Computed values

crystal & space group & theory & result \\
\hline
V2GaC & P63/mmc & r2SCAN & C 2p electron count per atom (filled states) 3.3; occupied C 2p band center relative to the Fermi level -4.69 eV \\
KRaBiTeO6 & P4/nmm & r2SCAN & K 3p electron count per atom (filled states) 6.0; centroid of the occupied K 3p PDOS (E_VBM = 0) -12.29 eV; Bi 6s electron count per atom (filled states) 1.7; centroid of the occupied Bi 6s PDOS (E_VBM = 0) -7.92 eV; Bi 6p electron count per atom (filled states) 1.2; centroid of the occupied Bi 6p PDOS (E_VBM = 0) -4.56 eV \\
Bi2MgHfO6 & P21/c & r2SCAN & O 2p electron count per atom (filled states) 5.1; centroid of the occupied O 2p PDOS (E_VBM = 0) -2.57 eV \\
Ba2Ca3Al5Sn & P-6m2 & r2SCAN & Sn 5p electron count per atom (filled states) 4.2; occupied Sn 5p band center relative to the Fermi level -1.32 eV \\
YCuSc4S8 & R3m & r2SCAN & Y 4d electron count per atom (filled states) 1.8; Cu 3d electron count per atom (filled states) 9.7; centroid of the occupied Cu 3d PDOS (E_VBM = 0) -0.91 eV; Sc 3d electron count per atom (filled states) 1.6; S 3p electron count per atom (filled states) 4.8; centroid of the occupied S 3p PDOS (E_VBM = 0) -2.77 eV \\
Fr2Na3I5 & C2/m & r²SCAN+rVV10 & I 5p electron count per atom (filled states) 5.7; centroid of the occupied I 5p PDOS (E_VBM = 0) -0.83 eV \\
CuIn3As2Se2 & P-4m2 & r²SCAN+rVV10 & Cu 3d electron count per atom (filled states) 9.8; occupied Cu 3d band center relative to the Fermi level -1.60 eV; In 5s electron count per atom (filled states) 1.0; occupied In 5s band center relative to the Fermi level -6.38 eV; In 5p electron count per atom (filled states) 1.6; As 4s electron count per atom (filled states) 1.5 \\
Zr2Rh2Ga & Immm & r2SCAN & Ga 4p electron count per atom (filled states) 2.3; occupied Ga 4p band center relative to the Fermi level -3.18 eV \\
YRuGe2 & P21/m & r2SCAN & Y 4d electron count per atom (filled states) 2.0; occupied Y 4d band center relative to the Fermi level -2.52 eV; Ru 4d electron count per atom (filled states) 7.5; occupied Ru 4d band center relative to the Fermi level -2.70 eV; Ge 4s electron count per atom (filled states) 1.3; occupied Ge 4s band center relative to the Fermi level -9.27 eV \\
HfMnIr2 & Pmmm & r2SCAN & Hf 5d electron count per atom (filled states) 3.0; occupied Hf 5d band center relative to the Fermi level -3.33 eV; Mn 3d electron count per atom (filled states) 5.5; occupied Mn 3d band center relative to the Fermi level -3.05 eV; Ir 5d electron count per atom (filled states) 8.1; occupied Ir 5d band center relative to the Fermi level -3.01 eV \\
Li2CaNpCl8 & P-1 & r²SCAN+U & Np 6d electron count per atom (filled states) 2.1; Np 5f electron count per atom (filled states) 3.8; centroid of the occupied Np 5f PDOS (E_VBM = 0) -0.81 eV; Cl 3p electron count per atom (filled states) 5.5; centroid of the occupied Cl 3p PDOS (E_VBM = 0) -1.43 eV \\
Sr3FeGe2O9 & P-3m1 & r²SCAN+U & Fe 3d electron count per atom (filled states) 5.6; occupied Fe 3d band center relative to the Fermi level -5.78 eV; Ge 4s electron count per atom (filled states) 0.6; occupied Ge 4s band center relative to the Fermi level -8.21 eV; Ge 4p electron count per atom (filled states) 0.9; occupied Ge 4p band center relative to the Fermi level -5.05 eV \\
ScPtAl4 & Cmcm & r2SCAN & Sc 3d electron count per atom (filled states) 1.9; occupied Sc 3d band center relative to the Fermi level -1.99 eV; Pt 5d electron count per atom (filled states) 9.0; occupied Pt 5d band center relative to the Fermi level -4.87 eV; Al 3p electron count per atom (filled states) 2.2; occupied Al 3p band center relative to the Fermi level -3.81 eV \\
MgIr2Zn3Ge2 & P3m1 & r2SCAN & Ge 4p electron count per atom (filled states) 3.3; occupied Ge 4p band center relative to the Fermi level -4.11 eV \\
struvite-type RbMgPO4·6H2O & - & r²SCAN+rVV10 & O 2p electron count per atom (filled states) 5.1; centroid of the occupied O 2p PDOS (E_VBM = 0) -3.01 eV \\
La2Pt6AlB & I4mm & r2SCAN & La 5d electron count per atom (filled states) 2.0; occupied La 5d band center relative to the Fermi level -3.56 eV; La 4f electron count per atom (filled states) 0.2; occupied La 4f band center relative to the Fermi level -2.56 eV; Pt 5d electron count per atom (filled states) 9.0; occupied Pt 5d band center relative to the Fermi level -3.59 eV \\
Fr4HgP2 & R-3m & r²SCAN+rVV10 & Hg 5d electron count per atom (filled states) 9.9; centroid of the occupied Hg 5d PDOS (E_VBM = 0) -7.25 eV; P 3p electron count per atom (filled states) 4.6; centroid of the occupied P 3p PDOS (E_VBM = 0) -0.99 eV \\
AuZnIn4 & P4/mmm & r2SCAN & Au 5d electron count per atom (filled states) 9.5; occupied Au 5d band center relative to the Fermi level -5.36 eV; Zn 3d electron count per atom (filled states) 9.9; occupied Zn 3d band center relative to the Fermi level -7.86 eV; In 5s electron count per atom (filled states) 1.3; occupied In 5s band center relative to the Fermi level -5.43 eV \\
CuMnInSe3 & Cm & r²SCAN+rVV10 & In 5p electron count per atom (filled states) 1.6; Se 4p electron count per atom (filled states) 4.8; centroid of the occupied Se 4p PDOS (E_VBM = 0) -3.52 eV \\
Ce2Sm2C2I2Br3 & C2/m & r²SCAN+rVV10 & C 2p electron count per atom (filled states) 3.1; occupied C 2p band center relative to the Fermi level -4.06 eV; I 5p electron count per atom (filled states) 5.2; occupied I 5p band center relative to the Fermi level -4.87 eV; Br 4p electron count per atom (filled states) 5.3; occupied Br 4p band center relative to the Fermi level -5.26 eV \\
Ba3In3Sn8 & Immm & r2SCAN & Ba 5p electron count per atom (filled states) 6.0; occupied Ba 5p band center relative to the Fermi level -14.38 eV; In 5s electron count per atom (filled states) 1.4; occupied In 5s band center relative to the Fermi level -4.72 eV; In 5p electron count per atom (filled states) 1.9; occupied In 5p band center relative to the Fermi level -3.29 eV \\
YPd2Zn9 & I41/amd & r2SCAN & Y 4d electron count per atom (filled states) 2.7; occupied Y 4d band center relative to the Fermi level -2.07 eV; Pd 4d electron count per atom (filled states) 9.6; occupied Pd 4d band center relative to the Fermi level -3.38 eV; Zn 3d electron count per atom (filled states) 10; occupied Zn 3d band center relative to the Fermi level -7.49 eV \\
LaScPt2Zn2 & P-3m1 & r2SCAN & Pt 5d electron count per atom (filled states) 9.2; occupied Pt 5d band center relative to the Fermi level -3.36 eV; Zn 3d electron count per atom (filled states) 9.9; occupied Zn 3d band center relative to the Fermi level -7.37 eV \\
BaPd3AsP & Cmcm & r2SCAN & As 4p electron count per atom (filled states) 3.9; occupied As 4p band center relative to the Fermi level -3.42 eV; P 3p electron count per atom (filled states) 3.7; occupied P 3p band center relative to the Fermi level -4.74 eV \\
K2CuAuBr6 & I4/mmm & r²SCAN+rVV10 & Br 4p electron count per atom (filled states) 5.5; centroid of the occupied Br 4p PDOS (E_VBM = 0) -2.60 eV \\
Mg2InSn & P4/mmm & r2SCAN & In 5s electron count per atom (filled states) 1.6; occupied In 5s band center relative to the Fermi level -5.31 eV; In 5p electron count per atom (filled states) 2.7; occupied In 5p band center relative to the Fermi level -3.20 eV; Sn 5s electron count per atom (filled states) 1.7; occupied Sn 5s band center relative to the Fermi level -7.21 eV \\
MnAu6Sn & P4/mmm & r2SCAN & Mn 3d electron count per atom (filled states) 5.4; occupied Mn 3d band center relative to the Fermi level -3.69 eV; Au 5d electron count per atom (filled states) 9.7; occupied Au 5d band center relative to the Fermi level -4.64 eV; Sn 5s electron count per atom (filled states) 1.7; occupied Sn 5s band center relative to the Fermi level -7.31 eV \\
Ra2AcBiO6 & R-3 & r2SCAN & Bi 6s electron count per atom (filled states) 1.0; centroid of the occupied Bi 6s PDOS (E_VBM = 0) -7.85 eV; Bi 6p electron count per atom (filled states) 1.2; centroid of the occupied Bi 6p PDOS (E_VBM = 0) -3.29 eV; Ac 6d electron count per atom (filled states) 1.3; centroid of the occupied Ac 6d PDOS (E_VBM = 0) -2.19 eV \\
Ce2USe4 & I-42d & r²SCAN+rVV10 & Ce 5d electron count per atom (filled states) 1.8; Ce 4f electron count per atom (filled states) 1.3; occupied Ce 4f band center relative to the Fermi level -0.62 eV; U 6d electron count per atom (filled states) 2.1; U 5f electron count per atom (filled states) 3.2; occupied U 5f band center relative to the Fermi level -0.89 eV \\
Fe13Co2 & C2/m & r2SCAN & Fe 3d electron count per atom (filled states) 6.8; occupied Fe 3d band center relative to the Fermi level -2.38 eV; Co 3d electron count per atom (filled states) 7.8; occupied Co 3d band center relative to the Fermi level -2.53 eV \\
La2OTe2 & Ibam & r²SCAN+rVV10 & Te 5s electron count per atom (filled states) 1.7; centroid of the occupied Te 5s PDOS (E_VBM = 0) -10.26 eV; Te 5p electron count per atom (filled states) 4.6; centroid of the occupied Te 5p PDOS (E_VBM = 0) -1.77 eV \\
TaCoNi6 & P4/mmm & r2SCAN & Ta 5d electron count per atom (filled states) 4.1; occupied Ta 5d band center relative to the Fermi level -3.60 eV; Co 3d electron count per atom (filled states) 7.6; occupied Co 3d band center relative to the Fermi level -2.98 eV; Ni 3d electron count per atom (filled states) 8.8; occupied Ni 3d band center relative to the Fermi level -2.10 eV \\